DFT results

compound, case, theory, remark, result
V_O with added N near the a-HfO2/a-SiO2 interface, "in the amorphous HfO2, 1.2 Å away from interface 1", r2SCAN, one site in one model; the passivant doesn't stay bonded at the defect; includes a wider rearrangement of the stack; an unsure charge correction; the same calculation in HSE06 missed its lab check, transition level above valence band of amorphous HfO2 (+5/+2) 0.84 eV
oxygen vacancy near the a-HfO2/a-Al2O3 interface, "3.0 Å deep in the a-HfO2 layer measured from interface 1, bonded to 3 Hf", r2SCAN, one site in one model; a metastable level in HSE06; not converged with the cell's size; a lower structure may be missing; the same calculation in HSE06 missed its lab check, transition level above valence band of amorphous HfO2 (+2/+1) 3.30 eV